According to r2SCAN+rVV10, glassy Si30Te50S20 (remark: a learned potential made the glass) has an ion-clamped dielectric constant of 7.02 and a static dielectric constant of 9.85.
At the r2SCAN+rVV10 level, glassy 59.1SnO2–13.6Ga2O3–27.3ZnO (mol%) (remark: a learned potential made the glass; this method failed its lab check; its conductivities tend to be low) shows a κAF(100 K) of 0.445 W m⁻¹ K⁻¹, a κAF(150 K) of 0.594 W m⁻¹ K⁻¹, a κAF(200 K) of 0.696 W m⁻¹ K⁻¹, a κAF(250 K) of 0.766 W m⁻¹ K⁻¹, a κAF(400 K) of 0.876 W m⁻¹ K⁻¹ and a κAF(500 K) of 0.909 W m⁻¹ K⁻¹.